DFT results

Formula	Symmetry	Theory	Calculated band gap [eV]
Cd2SiS4	I-42m	DFT-HSE06	3.29